Within PBEsol on r2SCAN geometries, an N vacancy (in the electrode's outer plane; nearest its centre are O at 0.3 Å, Ti at 1.9 Å and Ti at 2.0 Å) in a stack of m-HfO$_2$(010) with TiN(001) top and bottom electrodes and 7.5 additional O atoms per nm² (remark: atoms' shifts narrowly missed their lab check; one small model of the interface; includes a wider rearrangement of the stack; atoms move off their sites) is found to have an initial-state contribution to the defect-induced Ti 2p binding-energy shift of an atom 2.6 Å from the defect's center of -0.46 eV, an initial-state contribution to the defect-induced N 1s binding-energy shift of an atom 2.7 Å from the defect's center of 0.07 eV, an initial-state contribution to the defect-induced Ti 2p binding-energy shift of an atom 2.8 Å from the defect's center of -0.04 eV, an initial-state contribution to the defect-induced O 1s binding-energy shift of an atom 2.8 Å from the defect's center of 0.61 eV, an initial-state N 1s core-level shift (CLS) in binding energy due to the defect for a single atom at 2.9 Å from its centre (lower in value of 2 inequivalent sites there) of 0.06 eV and an initial-state N 1s BE shift due to the defect for the atom with the higher of 2 distinct values 2.9 Å from its center of 0.19 eV.